We ran r2SCAN with spin–orbit coupling + Boltzmann transport with a constant mean free path on BaZn2 (C2/c) (r2SCAN-relaxed structure, c < b < a) (remark: not checked against measurements; in the main functional it relaxed into a higher symmetry) and found that its orbital MR (B ⊥ I, Bλ = 100 T nm, three-axis average) is 3.4 %, its orbital MR (B ⊥ I, Bλ = 1000 T nm, three-axis average) is 83 %, its orbital Δρ/ρ (B ∥ I, three-axis average, Bℓ = 100 T nm) is 1.6 % and its orbital Δρ/ρ (B ∥ I, three-axis average, Bℓ = 1000 T nm) is 25 %.
We ran PBEsol + Boltzmann transport with a constant mean free path on ZrMoGe (Pnma) (r2SCAN structure, axes b < a < c) (remark: not checked against measurements) and found that its orbital MR (B ⊥ I, Bλ = 100 T nm, three-axis average) is 3.2 %, its orbital MR (B ⊥ I, Bλ = 1000 T nm, three-axis average) is 77 %, its orbital Δρ/ρ (B ∥ I, three-axis average, Bℓ = 100 T nm) is 1.4 % and its orbital Δρ/ρ (B ∥ I, three-axis average, Bℓ = 1000 T nm) is 26 %.